Computed values

Within PET-OMAD-S (machine-learned potential), tetragonal Ba2LaNbO6 (space group No. 87) (remark: without LO-TO splitting) is found to have a top optical phonon of 736 cm-1. Within optPBE-vdW, rhombohedral GeSbSe3 (space group No. 148) (remark: without LO-TO splitting) is found to have a top optical phonon of 300 cm-1.